## Ba2TiIrO6 (Fm-3m)
r²SCAN results
permittivity at 633 nm (ε1): 8.4
permittivity at 633 nm (ε2): 0.19

## Zn₂In₂Ga₁₅ (No. 166)
r²SCAN results
permittivity at 633 nm (ε1): -39
permittivity at 633 nm (ε2): 30